First-principles data

When a surface Co atom (bonded to 9 Co, and to Si of the adsorbate; level with the adsorbate-free surface's top heavy atom; one of 3 alike) beside reacted SiMe3Cl (split into C2H6Si (on Co), CH3 (on Co) and Cl (on Co)) on bare Co(0001) surface (surface concentration Γ = 1.19 nm⁻²) is calculated with PBEsol ΔSCF on r2SCAN+rVV10 geometries (remark: its lab check passed, but had no case like this; its calibration, in a metal, may not carry over; other products may be lower; about the mean of a spin-split line), the Fermi-referenced Co 2p3/2 XPS binding energy calibrated to a single measured peak is 778.27 eV.